DFT results

With HSE06, we obtain for Y2FeZnC (P4/mmm, tetragonal) an elastic stiffness coefficient c33 of 362.7 GPa, an elastic stiffness coefficient c44 of 50.78 GPa, a Poisson's ratio from the Hill-averaged bulk and shear moduli of 0.244, a longitudinal acoustic velocity (polycrystalline average) of 5.974 km/s, a polycrystalline transverse sound velocity of 3.474 km/s and a Debye temperature (elastic) of 440.3 K.

With HSE06, we obtain for Ba2LaTaO6 (I4/m, tetragonal) (remark: without LO-TO splitting) a highest Γ-point phonon frequency of 799 1/cm.

Calculations on Cu2GeTe3 (Imm2, orthorhombic) with LDA yield a near-Fermi-level density of states (DOS, window half-width ≈ 0.2 eV) of 0.183 states/eV per atom.

Calculations on HfTiN2O (I4mm, tetragonal) with r2SCAN yield an a of 3.882 Å, a lattice parameter c of 10.40 Å, a density of 5.726 g/cc and a mean distance to the closest neighbouring atom of 1.926 Å.

With r2SCAN, we obtain for InBN2 (P-4m2, tetragonal) ((110) in-plane biaxial strain of -0.75%) (remark: without LO-TO splitting) a highest Γ-point phonon frequency of 898 1/cm.

Calculations on MgZn5S5Se (Cm, monoclinic) with PBEsol yield an average volume per atom of 20.2 Å³ per atom.

With PBEsol, we obtain for Ga2Al2PSb3 (P3m1) an average volume per atom of 26.5 Å³ per atom.

Calculations on GaAlAsN (P3m1) with RPA@r²SCAN yield a formation energy from the elements of -0.32 eV atom⁻¹.